Simulation summary

the bands' velocities (r²SCAN, with PBEsol's spin-orbit correction) predicts that PdTe2 (palladium ditelluride) (space group P-3m1) has a plasma energy in r2SCAN, with any correction for spin-orbit coupling of 4.96 eV.